{"formula": "Ge3O8Zn2", "sg": "C2/m", "case": "temperature: 300", "xc": "DFT-HSE06", "BTE-predicted c-direction phonon thermal conductivity κph at 300 K in HSE06 [W m-1 K-1]": 16.89}
{"formula": "CuCdAlTe3", "sg": "C222", "case": "temperature: 300", "xc": "DFT-HSE06", "BTE-predicted c-direction phonon thermal conductivity κph at 300 K in HSE06 [W m-1 K-1]": 4.64}